First-principles data

With DFT-r2SCAN, we obtain for S_N-S_N in c-boron nitride (q = 0) (remark: such values missed their lab check) an initial-state N 1s binding-energy shift from the perfect crystal (mean over 2 atoms 3.4 Å from the defect's centre, the highest in value of 3 sorts there) of 0.45 eV and an initial-state N 1s binding-energy shift from the perfect crystal (one atom 4.7 Å from the defect's centre) of -1.71 eV.